Calculated properties

| formula | theory | remark | result |
|---|---|---|---|
| Yb3Ge5–Ga2AsSb(001) interface | r²SCAN with HSE06 band edges | this method failed a lab check: a barrier's change between two contacts on one III–V crystal; this method failed a lab check: a barrier's change between two nitrides or other such compounds on Si or Ge | Schottky barrier height for electrons -0.0737 eV; Schottky barrier height for holes 0.485 eV |
| Fm-3m HfO2(110) on P-4m2 Ga2AsP(100) [zincblende (110)] | r²SCAN+rVV10 with HSE06 band edges | - | valence band lineup (HfO2 measured from Ga2AsP) -2.80 eV; conduction band lineup (HfO2 measured from Ga2AsP) 0.875 eV |